Within HSE06, La2Re2O7 (Cmc21) is found to have a maximum local magnetic moment of 1.31 μ_B, a J_s of 0.00 T and an energy by which FM order is favored over the best competing order of -337 meV per magnetic atom.
Within r²SCAN, AlO4Re (I41md, no. 109) is found to have a ΔE_f of -2.3 eV/atom.
Mg3N6Ti2V (C2/m, no. 12) (double counting: fixed, bands: pbesol, kelvin: 600) was studied in PBEsol+DMFT at 600 K with a fixed double counting, paramagnetic, where its DMFT bandgap E_g in the PM phase equals 0.0 eV, its ratio of the DMFT effective mass to the band mass equals 1.87, its linear specific-heat coefficient γ (DMFT, per f.u.) equals 26.3 mJ/(mol K²), its largest long-lived local moment along one axis in paramagnetic DMFT equals 0.73 μ_B and its largest instantaneous local magnetic moment along one axis from DMFT equals 1.69 μ_B.
Al2WO5 (P-1) was studied in HSE06, where its magnetic moment per atom equals 0.0 Bohr magnetons per atom.
AlFe2Ga4 (P4/mbm, no. 127) was studied in r²SCAN, where its magnetic moment per atom equals 0.0 Bohr magnetons per atom.
Ca3Se2Te (P21/m, no. 11) was studied in r²SCAN, where its ΔE_f equals -2.2 eV/atom.
Experimentally, MnMoO4 (monoclinic, C2/m) has a density of 4.05 g/cm³ (298 K). MnMoO4 (P-421m) was studied in r²SCAN+U, where its ρ_calc equals 5.48 g/cm³ and its electronic DOS g(E_F) equals 0.012 per eV per atom.
Within HSE06, CdCr2S3Se (Imm2, no. 44) is found to have a computed energy gap of 1.7 eV.
GaLaMg2O5 (P-1, no. 2) was studied in r²SCAN+rVV10, where its ρ_calc equals 5.34 g/cm³, its energy above the lowest-energy combination of other phases equals 62 meV per atom and its cohesive energy equals 5.77 eV/atom.
NiPtGeO5 (P-3) was studied in r²SCAN+U, where its computed direct gap E_g^dir equals 1.54 eV.
Within r²SCAN+U, the (201) surface of Mn5SiO12 (Cmmm) is found to have an E_surf of 1.5 J/m^2.
Within r²SCAN, B10H8Mg(10-1) (C2/c, no. 15) is found to have an E_surf of 0.6 J/m^2.
W5Si2 (P4/nmm) was studied in r²SCAN, where its ρ_calc equals 15.61 g/cm³, its energy above the lowest-energy combination of other phases equals 2 meV per atom, its cohesive energy equals 7.16 eV/atom and its electronic DOS g(E_F) equals 0.27 per eV per atom.
BiCaNa(110) (P4/nmm, no. 129) was studied in r²SCAN, where its E_surf equals 0.4 J/m^2.
Mn2Pt (P4/mmm) was studied in r²SCAN, where its average volume per atom equals 15 A^3/atom.
B3NiTi2 (Cmcm, no. 63) (compare: mixture) was studied in RPBE against the same mixture, where its energy above the competing-phase mixture (RPBE) equals 21 meV per atom.